## an O vacancy with added H near the interface of monoclinic HfO2(001) on amorphous SiO2, 0.5 Å into the monoclinic HfO2 from interface 2
TASK results
remark: one site in one model; a metastable level in HSE06; the passivant doesn't stay bonded at the defect; includes a wider rearrangement of the stack; its depth differs with its charge; the same calculation in HSE06 missed its lab check
defect level (+3/+2) measured from the valence band edge of monoclinic HfO2: 2.52 eV
defect level (+2/+1) measured from the valence band edge of monoclinic HfO2: 1.69 eV